DFT results

r2SCAN+rVV10//rev-vdW-DF2 gives gaseous Hg2I4 in the saturated vapor over solid HgI2 (layered crystal, P42/nmc, 2 formula units in the primitive cell) (remark: the same calculation in rev-vdW-DF2 missed its lab check on differences between like compounds; melting and decomposition are ignored; the volume may be wrong, to judge by measurements) a mole fraction at the temperature giving a vapor pressure of 1 Torr of 9.3e-05. r2SCAN-D4//rev-vdW-DF2 predicts that gaseous Sn3(Me)6S3 in the saturated vapor over solid Sn3(Me)6S3 (molecular solid, SG P43212, 4 f.u./primitive cell) (remark: the same calculation in rev-vdW-DF2 missed its lab check on differences between like compounds; melting and decomposition are ignored; this method overstates metal-organics' vapor pressures, on average over tenfold) has a mole fraction at the temperature giving a vapor pressure of 1 Torr of 1.